DFT results

[DFT-r2SCAN] amorphous ternary Ga-Zn-O oxide, Ga:Zn = 2:1 by atom count (remark: a learned potential made the glass): share of Ga atoms with coordination number 4 = 77 %, share of Ga atoms with coordination number 5 = 23 %, share of Ga atoms with coordination number 6 = 1 %
[DFT-r2SCAN] amorphous InGaZnO4 of low density (5.53 g/cm³) (remark: a learned potential made the glass): share of Ga atoms with coordination number 4 = 82 %, share of Ga atoms with coordination number 5 = 17 %, share of Ga atoms with coordination number 6 = 1 %
[DFT-r2SCAN] amorphous ternary In-Ga-O oxide, In:Ga = 2:1 by atom count (remark: a learned potential made the glass): share of Ga atoms with coordination number 4 = 46 %, share of Ga atoms with coordination number 5 = 48 %, share of Ga atoms with coordination number 6 = 6 %